Computed values

unsupported (001) nanosheet comprising 6 cationic layers of orthorhombic Pca21-ZrO₂, polar axis c, bare, faces named by its polarization as cut by LDA on r²SCAN+rVV10 geometries (remark: not checked against measurements) → ΔE_bulk of the parent phase relative to the m-phase (P21/c) 40.1 meV per cation
a free-standing (001) film of 4 cation layers cut from tetragonal (P42/nmc) HfO2, indexed on a 3.6 × 3.6 × 5.2 Å cell, with 2 × (O replaced by 2 F) on each face per 25 Å² cell by one-shot HSE06 on r²SCAN+rVV10 orbitals and geometries (remark: not checked against measurements) → ΔE_bulk of the parent phase relative to the m-phase (P21/c) 155.5 meV per cation
unsupported (010) nanosheet comprising 3 cationic layers of orthorhombic Pca21-Hf₀.₅Zr₀.₅O₂, polar axis c, Hf and Zr in alternate planes, bare by one-shot HSE06 on r²SCAN+rVV10 orbitals and geometries (remark: not checked against measurements) → ΔE_bulk of the parent phase relative to the m-phase (P21/c) 66.1 meV per cation